First-principles data

Within r2SCAN, the (10-11) surface of RuCo6 (space group R-3) (8.3 Å film) is found to have an E_vac − EF of 4.46 eV.

a (110)-oriented CoAg3Zn4 surface (space group P4/mmm, tetragonal) (10.1 Å film) was studied in r2SCAN, where its E_vac − EF equals 4.50 eV.

Within vdW-DF-cx, an atomically thin sheet of Pd2Te2SeS (remark: doubtful) is found to have an E_vac − EF of 6.01 eV.

a (100)-oriented LaYSbO2 surface (space group I4mm, tetragonal) (3.9 Å film) was studied in PBEsol, where its E_vac − EF equals 3.89 eV.

a (110)-oriented Ru4Pt3 surface (space group I4/mmm, tetragonal) (7.6 Å film) was studied in HSE06, where its E_vac − EF equals 5.26 eV.

Within vdW-DF-C09, a (11-20)-oriented Ru2IrCo4 surface (space group R3m, rhombohedral) (3.9 Å film) is found to have an E_vac − EF of 4.32 eV.

The (110) surface of Sc2RuIr (space group Fm-3m) (4.5 Å film) was studied in r2SCAN, where its E_vac − EF equals 4.18 eV.

Within MVS, a (100)-oriented PdAu4In surface (space group C2/m, monoclinic) (8.7 Å film) is found to have an E_vac − EF of 4.70 eV.

Within PBEsol, a (100)-oriented Pd6CuZn2 surface (space group Fmmm, orthorhombic) (4.0 Å film) is found to have an E_vac − EF of 5.12 eV.

A thin (100)-oriented layer of CaRuSn (about 9 Å thick (on the ordered crystal's own axes)) was studied in EV93, where its E_vac − EF equals 3.14 eV.

Within PBEsol, a (010)-oriented HfZr2MoC4 surface (space group C2/m, monoclinic) (8.1 Å film) is found to have an E_vac − EF of 3.46 eV.

Within mBEEF, the (110) surface of Nb4Mo (space group I4/m) (15.4 Å film) is found to have an E_vac − EF of 3.65 eV.

The (110) surface of LaY5Al4 (space group P4/mmm) (10.0 Å film) was studied in HSE06, where its E_vac − EF equals 3.26 eV.

The (110) surface of VAgAl2 (space group P4/mmm) (3.9 Å film) was studied in r2SCAN+D3(BJ)-ATM, where its E_vac − EF equals 4.20 eV.

Within r2SCAN+rVV10, a (100)-oriented Sr2Ag2Ga surface (space group C2/c, monoclinic) (10.0 Å film) is found to have an E_vac − EF of 2.51 eV.

a (11-20)-oriented Ba2NiZn surface (space group R3m, rhombohedral) (6.5 Å film) was studied in PBEsol, where its E_vac − EF equals 2.59 eV.

A thin (010)-oriented layer of VNi2Ge (about 8 Å thick (on the ordered crystal's own axes), with Pt for the outermost Ni) was studied in SOGGA, where its E_vac − EF equals 4.76 eV.

Within HSE06, a (110)-oriented Rh3Co7 surface (space group Amm2, orthorhombic) (7.8 Å film) is found to have an E_vac − EF of 4.31 eV.

Within HSE06, the (11-20) surface of Ti4InGeC2 (space group P-6m2) (6.2 Å film) is found to have an E_vac − EF of 3.32 eV.

a (001)-oriented YHfSb surface (space group P4/nmm, tetragonal) (8.1 Å film) was studied in PBEsol, where its E_vac − EF equals 2.34 eV.

Within HISS, the (110) surface of Co5Si (space group P4/mmm) (3.6 Å film) (remark: doubtful: the cells may be in different spin or electronic states, so their differences needn't come from the stated change) is found to have an E_vac − EF of 4.26 eV.

Within PBEsol, a (010)-oriented La3PtCu surface (space group C2/m, monoclinic) (8.1 Å film) is found to have an E_vac − EF of 3.00 eV.

Within optPBE-vdW, the (100) surface of Nb6MoCr (space group I4/mmm) (6.8 Å film) is found to have an E_vac − EF of 4.69 eV.

A thin (010)-oriented layer of FePd5 (about 11 Å thick, with Pt for the outermost Pd) was studied in BEEF-vdW, where its E_vac − EF equals 5.61 eV.

Within HSE06, the (110) surface of Ce2Si7 (space group Cmmm) (5.7 Å film) is found to have an E_vac − EF of 3.86 eV.

a (100)-oriented Ti2Al surface (space group Pnma, orthorhombic) (10.2 Å film) was studied in HSE06, where its E_vac − EF equals 3.76 eV.

Within r2SCAN+rVV10, a (100)-oriented NbPd4 surface (space group I4/m, tetragonal) (6.2 Å film) is found to have an E_vac − EF of 4.54 eV.

a (110)-oriented RuIr4 surface (space group I4/m, tetragonal) (17.1 Å film) was studied in r2SCAN+SOC, where its E_vac − EF equals 4.99 eV.

Within HISS, a (10-10)-oriented Y2ScGa6 surface (space group P6/mmm, hexagonal) (6.3 Å film) is found to have an E_vac − EF of 4.46 eV.

Within r2SCAN, a (010)-oriented MgAg5Ga6 surface (space group C2/m, monoclinic) (8.8 Å film) is found to have an E_vac − EF of 4.27 eV.

Within PBEsol, a (100)-oriented IrCu surface (space group C2/m, monoclinic) (10.7 Å film) is found to have an E_vac − EF of 5.33 eV.

a (100)-oriented BaRhPdSb2 surface (space group P4/nmm, tetragonal) (4.7 Å film) was studied in PBEsol, where its E_vac − EF equals 3.38 eV.